Simulation summary

- CsCl-type ruthenium monosilicide in Pm3̄m: MACE-MPA-0 (machine-learned potential) energy difference ΔE with respect to the P213 phase 15.32 meV atom⁻¹
- cubic CoSi (cobalt monosilicide) in F4̄3m: SevenNet-l3i5 (machine-learned potential) energy difference ΔE with respect to the P213 phase 962.4 meV atom⁻¹